First-principles data

With vdW-DF3-opt2, we obtain for neutral Ge on the Cu site (site 2 of 2) in La₂Cu₃Ge (space group Fmmm) (36-atom cell, from the pure elements) (remark: doubtful: it includes the strain energy of another functional's geometry) a ΔEf of -1.16 eV. With PBEsol, we obtain for neutral Cu on the Cr site in cuprous chromite (space group C2/m) (32-atom cell, from the pure elements) a ΔEf of 3.52 eV.